- C14 Ru₂Sc: r²SCAN heat of formation -0.4 eV atom⁻¹
- ordered Ge₀.₅Si₁.₅C₃ (R3m): GGA-PBE (remark: doubtful: it includes the strain energy of another functional's geometry) heat of formation 0.7 eV atom⁻¹